optB88-vdW//rev-vdW-DF2 predicts that the reaction Ir(CH2CHCH2)3(g) + 21/2 chd(g) → Ir(s) + 21/2 C6H6(g) + 9 CH4(g) (chd: 1,3-cyclohexadiene) (remark: this method missed its lab check, putting depositions too far uphill) has an E$_{elec}$(products) − E$_{elec}$(reactants) of -13.05 eV, a Gibbs free energy of reaction at 200 °C and 1 bar partial pressure of each gas of -18.31 eV, a Gibbs free energy of reaction at 300 °C and 1 bar partial pressure of each gas of -19.29 eV and a Gibbs free energy of reaction at 400 °C and 1 bar partial pressure of each gas of -20.27 eV.
HSE06 gives the Li-Al pair (Li$_\text{Ga}$–Al$_\text{Ga}$) in α-GaN (charge 0, spin 1, about C1 symmetry, nucleus: Ga with 4 N at 1.92 to 1.94 Å, 1.94 Å from the atom with the most spin) a ⁶⁹Ga quadrupolar coupling constant C$_{Q}$ of 13.1 MHz, a quadrupolar asymmetry parameter η$_{Q}$ of 0.56, a spin-up minus spin-down electron count in the atom's Voronoi cell of -0.005 electrons, a s-projected spin magnetization within the atom's PAW sphere of -0.006 electrons, an atomic p spin population ρ$_{p}$ (PAW sphere) of -0.010 electrons and a N$_{d}$↑ − N$_{d}$↓ in the atom's PAW sphere of 0.010 electrons.
HSE06 gives the N-Li pair (N$_\text{O}$–Li$_\text{Mg}$) in MgO (Fm$\bar{3}$m) (global-minimum configuration found for each charge state) (remark: the supercell may bias an open shell's anisotropy; not checked against measurements) a lowest (most negative or least positive) strain derivative of the formation energy among defect orientations, (001) biaxial tension, q = 0 of -47 meV/%, a largest (most positive or least negative) strain derivative of the formation energy among defect orientations, (001) biaxial tension, q = 0 of -34 meV/%, a strain sensitivity of the defect formation energy under [110] uniaxial tensile stress, signed minimum over orientations (q = 0) of -57 meV/% and a rate of change of the formation energy with uniaxial-stress tensile strain along [110], q = 0, highest value over orientations of 12 meV/%.
HSE06 predicts that interstitial C near the polar-face SiO$_{2}$/4H-SiC interfaces, model 3 (1.5 Å into the 4H-SiC from interface 1, the Si face, (0001), of 4H-SiC against SiO2, bonded to 2 C + 1 Si at charge +2, bonded to 1 C + 3 Si at charge -2, Fermi level at the VBM of 4H-SiC, against graphite) (remark: one site in one model; the defect moves or rebonds away from this site; its depth differs with its charge; not checked against measurements) has a ΔH$_{f}$ (q = +1) of 3.31 eV.